We ran HSE06 at r2SCAN's lattice on Cl on O's site next to N on O's site in Cu2O (Pn-3m) (charge 0, Cs symmetry) (remark: the structure may be metastable in r2SCAN) and found that its mean N–Cu distance (defect N to 4 Cu neighbours) is 1.856 Å.